First-principles data

r2SCAN meta-GGA run on Bi3(TeO6)(BO3) (space group P63) finished: B/G ratio = 1.88, vl = 3.95 km/s, shear wave velocity = 2.20 km/s, average sound speed v_avg = 2.45 km/s, θD = 302 K, lower limit of lattice thermal conductivity = 0.80 W/mK
r2SCAN+U shifted to the HSE06 gap run on Ac1 Bi1 Cr2 O6 (space group R3) finished: refractive index extrapolated to infinite wavelength = 2.34, optical dielectric constant = 5.46, refractive index at a wavelength of 589 nm = 2.42, birefringence in the long-wavelength limit = 0.044, birefringence (λ = 589 nm) = 0.052, V-number = 23
r2SCAN+U run on B7 Cl1 Co3 O13 (space group R3c) finished: Cl 3p orbital occupancy per atom = 5.6, chlorine 3p band centre (filled states only, valence band top at zero) = -2.46 eV
r2SCAN+rVV10 run on C₁₃H₉NO₅ (space group P-1) finished: density-of-states mass of conduction electrons = 7.5 m₀, NC (300 K) = 5.2e+20 cm⁻³, energy separation between the two lowest conduction bands = 0.01 eV, effective mass of a hole (m*h) = 17 m₀, DOS effective mass m*_DOS (holes) = 11 m₀, valence band effective density of states Nv at room temperature = 9e+20 cm⁻³
r2SCAN meta-GGA run on As1 Co1 Ni1 (space group P4/nmm) (remark: elastically unstable) finished: density = 8.76 g cm⁻³
r2SCAN+rVV10 run on C₁₃H₁₄ClN₃O₃ (space group P-1) finished: ΔE_hull = 218 meV atom⁻¹, cohesive energy Ec = 4.88 eV atom⁻¹, density = 1.49 g cm⁻³
r2SCAN+rVV10 shifted to the HSE06 gap run on Cl1 I4 Np1 (space group I4/m) finished: calculated blueshift of the absorption onset from the bandgap = 0.10 eV, absorption threshold for vertical transitions at α = 10 μm⁻¹ = 0.96 eV, coefficient of direct absorption for 589 nm light = 16 per μm, ideal solar cell efficiency for a 0.5 μm thick absorber with direct absorption only = 20.0 %
r2SCAN meta-GGA run on Pt3 Ta5 (space group Cmmm) finished: reflectance (λ = 450 nm) = 52 %, reflectance (λ = 550 nm) = 60 %, reflectance (λ = 633 nm) = 61 %, reflectance (λ = 650 nm) = 62 %
r2SCAN+rVV10 run on Ba4 Co2 I5 Se4 (space group I4/m) finished: ΔE_hull = 10 meV atom⁻¹, cohesive energy Ec = 4.08 eV atom⁻¹, density = 5.31 g cm⁻³, formation energy with SOC = -1.609 eV atom⁻¹
r2SCAN+rVV10 run on Cl6 Hg1 Pd1 Tl2 (space group C2/m) finished: Tl 6s orbital occupancy per atom = 2.0, thallium 6s band centre (filled states only, valence band top at zero) = -3.42 eV, Tl 6p orbital occupancy per atom = 0.7, Hg 5d orbital occupancy per atom = 9.9, mercury 5d band centre (filled states only, valence band top at zero) = -6.46 eV, Pd 4d orbital occupancy per atom = 8.8
r2SCAN meta-GGA run on In1 Pt2 Rh1 (space group I-4m2) finished: enthalpy of formation = -0.31 eV atom⁻¹
r2SCAN meta-GGA run on Co2 Pt1 Sc4 (space group R-3m) finished: D(EF) = 0.57 per eV per atom
r2SCAN meta-GGA run on Cs1 La2 Li1 O4 (space group Cmcm) finished: average volume of cesium atoms by Bader partitioning = 32.6 Å³, average volume of lithium atoms by Bader partitioning = 3.1 Å³, average volume of lanthanum atoms by Bader partitioning = 19.7 Å³, average volume of oxygen atoms by Bader partitioning = 16.8 Å³
r2SCAN meta-GGA run on Mn2WGa (space group Fm-3m) finished: saturation magnetization = 1.09 T, spin polarization ratio at the Fermi level = -15 %
r2SCAN+U run on Ag1 As1 O5 V1 (space group P2₁/c) finished: mean atomic volume = 12.2 Å³/atom
r2SCAN+rVV10 run on Au1 Br2 (space group P-1) finished: nearest-neighbour bond length d(Au–Br) = 2.44 angstrom
r2SCAN+rVV10 run on Br6 Rb2 Sn1 Tl2 (space group C2/m) finished: mean atomic volume = 38.3 Å³/atom
r2SCAN meta-GGA run on Ga4 Hf2 V3 (space group P2₁/c) finished: total ms (with SOC) = 0.94 μB per formula unit
r2SCAN meta-GGA run on Sr2MgIr3Sn4 (space group P-4m2) finished: unscreened intraband plasma energy = 3.95 eV, smallest principal Drude plasma energy ħω_p = 2.65 eV, ħω of the lowest plasmon = 13.40 eV, plasmonic figure of merit −ε′/ε″ at 633 nm = 0.40, solar absorptivity of the opaque material = 39 %, luminous transmittance of a 10 nm thick film = 40 %
r2SCAN meta-GGA run on Ag1 Ca3 Cs4 F12 (space group Im-3m) finished: density-of-states mass of conduction electrons = 13 m₀, NC (300 K) = 1.1e+21 cm⁻³, energy distance to the next-lowest conduction band with the same spin orientation = 4.88 eV, effective mass of a hole (m*h) = 5.5 m₀, DOS effective mass m*_DOS (holes) = 8.4 m₀, valence band effective density of states Nv at room temperature = 6.1e+20 cm⁻³
r2SCAN+rVV10 run on C₁₀H₂₄Cl₂GeP₂ (space group C2/c) finished: me* along [10−1] = 1.0 m₀, electron mass parallel to the b-axis = 2.0 m₀, effective mass of electrons at an angle of 8° to [101] = 9.2 m₀
r2SCAN meta-GGA run on Au3 Hf2 Ru1 (space group P4mm) finished: C11 = 224 GPa, C12 = 174 GPa, C13 = 135 GPa, C33 = 304 GPa, C44 = 72.9 GPa, C66 = 128 GPa
r2SCAN meta-GGA run on Au3 Y7 (space group P6₃mc) finished: magnetic moment per atom = 0.21 μ_B/atom
r2SCAN shifted to the HSE06 gap run on Rb2LiAg3F12 (space group R-3) finished: absorption threshold for vertical transitions at α = 1 μm⁻¹ = 3.80 eV, calculated blueshift of the absorption onset from the bandgap = 0.13 eV, absorption threshold for vertical transitions at α = 10 μm⁻¹ = 4.24 eV, coefficient of direct absorption for 589 nm light = 0.00 per μm, ideal solar cell efficiency for a 0.5 μm thick absorber with direct absorption only = 0.3 %